Computed values

Within DFT (r2SCAN), Ti3MoSi2 in Cmmm is found to have a lowest q = 0 optical phonon frequency ν_opt (minus sign if imaginary) of 170.8 cm^-1.

r-BS in R-3m was studied in r2SCAN+rVV10, where its lowest q = 0 optical phonon frequency ν_opt (minus sign if imaginary) equals 211.0 cm^-1, its κl,avg (300 K) equals 146.2 W/(m·K), its phonon thermal conductivity perpendicular to the c-axis at room temperature equals 216.5 W/(m·K), its κL along the c axis at room temperature equals 5.451 W/(m·K) and its isotopically pure lattice thermal conductivity κ_pure at room temperature, averaged over x, y and z equals 162.3 W/(m·K).

SrAg2Te2 in P-3m1 was studied in SCAN, where its harmonic average of the effective mass of holes over crystal directions equals 0.238 m0.

MgGa2 in Fd-3m was studied in PET-OMAD-S (machine-learned potential), where its bulk modulus B0 equals 51 GPa.